Calculations on a monoclinic Cu$_{3}$Pd$_{2}$Y$_{2}$(1 1 0) slab (C2/m) (film thickness 7.7 Å) with PET-OMat-S (machine-learned potential) yield a surface energy of 1.33 J/m².
With optB88-vdW, we obtain for an orthorhombic ordered Hg$_{0.6}$Zn$_{0.4}$Te(1 0 0) slab (Imm2) (film thickness 6.7 Å) (remark: doubtful: it includes the strain energy of another functional's geometry) a surface energy of 0.30 J/m².
With r2SCAN+SOC, we obtain for an orthorhombic AlWO$_{4}$(1 0 0) slab (Cmmm) (film thickness 15.9 Å) a surface energy of 2.47 J/m².
With r2SCAN+SOC, we obtain for a tetragonal Rh$_{4}$Sc$_{5}$La(1 0 1) slab (P4/mmm) (film thickness 12.6 Å) (remark: doubtful: it includes the strain energy of another functional's geometry) a surface energy of 1.75 J/m².